First-principles data

Within r2SCAN, a vacancy of Ge next to interstitial F in diamond-cubic Ge (Fd-3m) (at the measured lattice, charge -1, C1 but nearly Cs symmetry) (remark: the ground state's spin is unsure; another spin is lower in r2SCAN) is found to have a F–Ge bond length at the defect (64-site supercell, single k-point) of 1.803 Å and a net integrated spin magnetization of 2 μB. Nb on Sn's site next to a vacancy of Sn in rutile SnO2 (P42/mnm) (in its lowest form at each charge) was studied in HSE06 (remark: not checked against measurements), where its ΔV_rel (q = -3, EF = EV) equals 8.1 Å³, its relaxation volume in charge state -3 with the Fermi level at the conduction band minimum equals -18.3 Å³, its ∂E^f/∂ε_biax, (001) plane, tensile ε > 0, q = -3, EF = VBM equals -192 meV/% and its rate of change of formation energy with axial tensile strain, stress applied along [100] only, charge -3, electron chemical potential at the valence band maximum equals -40 meV/%. a vacancy on an O site near the interface of nitrided SiO2 with Si(110) (interface 1, depth 3.4 Å into a-SiO2, 2 silicon neighbors) was studied in TASK (remark: one site in one model; shallow levels aren't counted), where its stable charge state throughout the Si band gap equals 0.00 e. The (Va_O + Ti_Hf) complex in hafnium orthosilicate (I41/amd, #141) (global-minimum configuration found for each charge state) was studied in r2SCAN (remark: its two charges lie on unlike sites or axes; not checked against measurements), where its ε(2+/+) − Ev equals 2.50 eV, its pressure coefficient of ε(+2/+1) − EV equals 15 meV/GPa and its pressure coefficient of the depth of the (+2/+1) charge transition level below the conduction band edge equals 10 meV/GPa. Within HSE06 (partly with r2SCAN force constants) + T-matrix and Boltzmann transport, Co_i in c-boron arsenide (+1 charge state with 2 unpaired e⁻, excluding scattering by free carriers) (remark: the same calculation in r2SCAN missed its lab check on dopants that give free carriers; leaves out scattering by the defect's spin or reorientation; from a small supercell, whose images affect the defect strongly) is found to have a κL at room temperature with 1 × 10¹⁷ defects/cm³ of 1580 W m⁻¹ K⁻¹, a lattice thermal conductivity (LTC) with 1 × 10^18 defects/cm^3 at room temperature of 1260 W m⁻¹ K⁻¹, a lattice heat conductivity for 1 × 10¹⁹ defects per cubic centimeter at room temperature of 523 W m⁻¹ K⁻¹, a κL at room temperature with 1 × 10²⁰ defects/cm³ of 158 W m⁻¹ K⁻¹ and a κL at room temperature with 1 × 10²¹ defects/cm³ of 63.8 W m⁻¹ K⁻¹. Within r2SCAN ΔSCF, an Al atom (bonded to 5 O at 1.84 to 2.15 Å and 1 N at 2.00 Å; 1.9 Å into the amorphous Al2O3 from the electrode's outer plane) in a stack of amorphous Al2O3 between TaN(001) electrodes (remark: atoms' shifts narrowly missed their lab check; one small model of the interface; the stack has a lower, rebuilt form; the oxide's binding energies are probably too high) is found to have an Al 2p BE (vs. EF, calibrated to one measured line) of 75.26 eV. Within HSE06 on r2SCAN+rVV10 geometries, ZrO2, tetragonal, S.G. P42/nmc, cation sites 6.25% Sc and 3.12% W (stress-free, Zr29Sc2WO64 SQS supercell, one configuration) (remark: not checked against measurements) is found to have a theoretical band-gap energy (counting any defect levels) of 4.34 eV. Ag at the (20-21)[1-210] symmetric tilt grain boundary in hcp Ru (one solute atom per 0.72 nm²) was studied in PBEsol (remark: only its sign in r2SCAN was checked against measurements), where its Δ(2γ_int) per solute atom in the Rice-Wang model, solute at its most stable site on either fracture surface (negative = embrittling) equals -1.15 eV. Within r2SCAN, the (Va_Ga + In_Ga) complex in gallium(III) nitride (net spin moment: 2 μB for charge +1, 3 μB for charge 0) (remark: the same atoms are lower as another defect; may be a broken-symmetry spin state; the spin is unsure; this method missed its lab check) is found to have an ε(+/0) − Ev of 0.02 eV and an Ec − ε(+/0) of 2.34 eV. Within r2SCAN+rVV10, isolated Nb atom on substrate-free 1T-HfSe2 single layer with a cross-layer Se vacancy pair on nearest-neighbour top and bottom sites (at its adsorption site) (remark: this method missed its lab check) is found to have a distance of the atom from the monolayer mid-plane of 1.79 Å. Ag_Ga in indium gallium zinc oxide (R3m, #160) (ordered structural model, uncharged defects at 1 × 10²⁶ m⁻³, orientation-averaged) was studied in r2SCAN + T-matrix and Boltzmann transport (remark: this method missed its lab check; the real, disordered material conducts heat much less well), where its LTC at room temperature with the defect modelled solely by its mass difference ΔM equals 23.4 W m⁻¹ K⁻¹ and its κ_lat at room temperature with the defect modeled as a pure force-constant perturbation equals 20.2 W m⁻¹ K⁻¹. Within r2SCAN molecular dynamics, the recoil ejection of SiI from the surface of Si(100)-(2×1), with one H on each dimer atom, then modified (H replaced by I: 6.8 per nm²) (kick along the outward normal to the group SiI as a whole, which has 3 Si-Si bonds to the surface and whose Si lies 2.45 Å below the highest atom, 1.18 nm² cell at 0 K, one trajectory after a recoil of 27.43 eV, the departing fragment being the kicked atoms with any ligands that hung on them, less any that have broken away) is found to have an E⊥ of the departing fragment at 67.3 fs of 19.17 eV, an E⊥ of the departing fragment at 77.73 fs of 18.58 eV, an E⊥ of the departing fragment at 88.36 fs of 18.09 eV, an E⊥ of the departing fragment at 134.21 fs of 2.04 eV and an E⊥ of the departing fragment at 147.35 fs of 2.16 eV. wurtzite GaN with Ca on 4.17% of the cation sites and Sn on 4.17% of the cation sites (stress-free, one quasi-random Ga44Ca2Sn2N48 cell) was studied in r2SCAN+rVV10, where its mean Born effective charge of N, ⊥ c equals -2.65 e and its mean Z*∥(N), parallel to c equals -2.79 e. Within r2SCAN on r2SCAN+rVV10 geometries, a surface O atom (bonded to 4 La; 1.0 Å below the adsorbate-free surface's top heavy atom) beside reacted SiH2Cl2 (split into ClH2Si (on La and O) and Cl (on La)) on clean hexagonal La2O3(0001) (at a coverage of 0.83/nm²) (remark: other products may be lower) is found to have an atoms-in-molecules (AIM) charge on O in the ground state of -1.35 e. Within r2SCAN+rVV10, a gain peak (mostly the O-H stretch of OH bonded to Hf) in the infrared difference spectrum (after less before, reacting groups only, field normal to the surface, 20 cm-1 line width) of the step O-H* + O-Hf(OH)3* → (O)2Hf(OH)2* + H2O (earlier: HfCl4 binds at O-H and loses Cl as HCl, then H2O replaces the grafted group's Cl with OH, releasing HCl (three times)) on a-SiO2 terminated by OH at an areal density of 4.1 nm⁻² (supercell cross-section 1.5 nm²) (remark: such values missed their lab check in r2SCAN+rVV10; one small patch, and a learned potential made the glass; the product may have lower forms) is found to have a harmonic frequency ω of 3918 1/cm. Within HSE06+rVV10 on r2SCAN+rVV10 geometries, one Cd atom on suspended single-layer 1H-MoTe2 with two vertically aligned Te vacancies, one per face (remark: not checked against measurements; may not be converged; at its deepest site the atom has taken the place of one Mo, which it pushed off) is found to have a permeation barrier across the sheet, referenced to the lowest-energy site of 1.16 eV. Within PBEsol, diffusion of the pair of substitutional Cl and a vacancy on Si sites in bulk C11b MoSi2 (remark: not checked against measurements) is found to have an activation energy for migration of 1.41 eV. magnesium-doped Hf0.5Zr0.5O2 in the polar Pca2_1 phase, Mg on 6.25% of cation sites with compensating V_O on 3.12% of O sites ((001) layer, 0% biaxial strain, one quasi-random Hf15Zr15Mg2O62 structure, lowest polarization-inversion path found with no constraint on the path, 32 formula units) was studied in r2SCAN+rVV10 (remark: not checked against measurements), where its ferroelectric switching energy barrier equals 28.3 meV per formula unit. The band of the O-H stretch of OH bonded to three Mo (one mode per cell) at the reacting site after the step H2O → OH* + H* (H2O dissociates at a bond to H) on clean Mo(110) surface (supercell cross-section 1.1 nm²) was studied in rev-vdW-DF2 (remark: the product may have lower forms), where its average length of the stretching bonds equals 0.975 Å. Within binary-encounter-Bethe (BEB) theory on G0W0 levels//ωB97X-D3(BJ), gaseous SiMe2(nPr) (name: dimethyl(propyl)silicon) (remark: not checked against measurements) is found to have a total electron impact ionisation cross-section at 50 eV of 18.8 Å², a total electron impact ionisation cross-section at 70 eV of 19.5 Å², a total electron impact ionisation cross-section at 100 eV of 18.6 Å², a total electron impact ionisation cross-section at 200 eV of 14.3 Å², a total electron impact ionisation cross-section at 500 eV of 8.16 Å² and a total electron impact ionisation cross-section at 1000 eV of 4.89 Å². The band of the bend of OH bonded to two Al (the highest in wavenumber of 4 such; one mode per cell) at the reacting site before the step Ru(chd)(CO)3 → Ru(chd)(CO)2* + CO (chd = 1,3-cyclohexadiene) on OH-terminated α-Al2O3(0001) with 15.3 bridging OH nm⁻² (supercell cross-section 1.4 nm²) was studied in PBEsol (remark: such values missed their lab check in r2SCAN+rVV10), where its harmonic frequency ω equals 960 1/cm. Within r2SCAN on HSE06 geometries, the (La_Hf + F_O) complex in ordered Hf0.5Zr0.5O2 (Pc, #7) (polar orthorhombic phase, Hf and Zr in alternate (001) planes, charge -1, spin 1/2, on the O site with 1 Hf and 2 Zr at a mean 2.11 Å, about C1 symmetry, nucleus: Hf with 7 O at 2.05 to 2.25 Å, 3.21 Å from the atom with the most spin) (remark: hardly checked against measurements for such a metal; the isotropic part lacks core polarization) is found to have an A_iso(¹⁷⁷Hf) of -12.2 MHz and a dipolar ¹⁷⁷Hf hyperfine coupling constant T (A∥ = a_iso + 2T) of 3.55 MHz. Within HSE06 on r2SCAN geometries, a Ga atom (bonded to 5 O; 2.57 Å from the defect) at an O vacancy (charge 0; the missing O was bonded to 1 In, 1 Ga and 1 Zn; nearest metals In at 2.3 Å, Zn at 2.3 Å, Ga at 2.6 Å, Ga at 2.6 Å and Zn at 3.2 Å) in amorphous In-Ga-Zn oxide (In:Ga:Zn = 1:4:1) (remark: such values missed their lab check; a learned potential made the glass; it may ionize in a larger cell; includes a lasting rearrangement of the glass) is found to have a ⁷¹Ga quadrupolar coupling constant C_Q of -24.5 MHz. Within LAK on r2SCAN geometries, an O atom (bonded to 1 In, 1 Ga and 2 Zn; 3.30 Å from the defect) at an O vacancy holding one H (charge +1; as H on metal; the missing O was bonded to 1 Ga and 3 Zn; nearest metals Zn at 1.8 Å, Zn at 1.8 Å, Zn at 2.2 Å, Ga at 2.7 Å and Zn at 3.3 Å) in amorphous In-Ga-Zn oxide (In:Ga:Zn = 1:1:2) (remark: such values missed their lab check; a learned potential made the glass) is found to have an oxygen-17 quadrupolar coupling C_Q of 2.76 MHz.